ScCN2F in No. 63
functional: MS1
electron effective mass: 0.57 m_0

CuSr2Sb in No. 225
functional: r2SCAN
electron effective mass: 0.18 m_0

C18H12N4 in P-1
functional: r2SCAN+D3(BJ)
electron effective mass: 1.36 m_0

Rb2AgTlF6 in C2/m, +1% uniaxial strain along [100]
functional: r2SCAN
electron effective mass: 0.54 m_0

ordered Cd0.75Zn0.25Se0.25Te0.75 in No. 156
functional: PBEsol
electron effective mass: 0.06 m_0

Mo2CdCaO8 in No. 82, cell parameters taken from SrCaMo2O8
functional: r2SCAN
electron effective mass: 1.12 m_0

ZnHg3Mg2S6 in No. 156
functional: TASK
electron effective mass: 0.21 m_0

SnSrO3 in No. 74, (100) plane strained biaxially by -1%
functional: mBJ
electron effective mass: 0.37 m_0

SrAsP2 in No. 2
functional: GLLB-SC
electron effective mass: 0.38 m_0

Hf3Ba4O10 in No. 139, -2% [001] uniaxial strain
functional: PBEsol
electron effective mass: 0.48 m_0

CdCaPH in No. 186, (0001) plane strained biaxially by -2%
functional: TASK
electron effective mass: 0.45 m_0

Bi2InS4I in C2/m
functional: r2SCAN
electron effective mass: 0.37 m_0

TaCs3SeTe3 in No. 160
functional: r2SCAN
electron effective mass: 0.99 m_0

BaS in Pm-3m, at 1.5 GPa
functional: HSE06
electron effective mass: 0.37 m_0

GaAl4P4As in R3m
functional: HSE06
electron effective mass: 0.32 m_0

As2O3 in P-421c
functional: MS2
electron effective mass: 0.76 m_0

Cs2KCoC6N6 in Fm-3m
functional: LDA
electron effective mass: 4.31 m_0

Al4CO4 in No. 36, +0.5% [001] uniaxial strain
functional: PBEsol
electron effective mass: 0.38 m_0

ordered MgS0.4Se0.2Te0.4 in No. 12
functional: PBEsol
electron effective mass: 0.27 m_0

Cs3SO4H in No. 215
functional: r2SCAN+rVV10
electron effective mass: 0.52 m_0

C14H8O2 in P21/c
functional: MS1
electron effective mass: 3.36 m_0

ordered CdSe0.2Te0.8 in No. 82, +6.75% shear, axes [110] and [001]
functional: r2SCAN+D3(BJ)
electron effective mass: 0.09 m_0

C14H14N4O6 in No. 2
functional: r2SCAN+D3(BJ)
electron effective mass: 4.33 m_0

Hf3Ba4Se10 in No. 139
functional: r2SCAN
electron effective mass: 0.24 m_0